According to a mean-field microkinetic model on optB88-vdW//rev-vdW-DF2 (worse than guessing on published processes), Ru thermal ALD on Ru(10$\bar{1}$5) with Ru(cymene)(chd) as precursor and NH$_{3}$ as co-reactant (doses: 10 Pa for 2 s then 100 Pa for 10 s, with 5 s purges, chd: 1,3-cyclohexadiene, cymene: p-cymene) (remark: this model missed its lab check; every site acts as a step edge in the model; the precursor already loosens a ligand as it lands; the model has no sink for the precursor's carbon, so any that stays limits growth; unlimited, CVD-like growth from an endless supply of gas, with solid C favoured) has a net growth per cycle (GPC) of Ru at 200 °C of 45 atoms/nm², a net growth per cycle (GPC) of Ru at 300 °C of 330 atoms/nm² and a net growth per cycle (GPC) of Ru at 400 °C of 860 atoms/nm².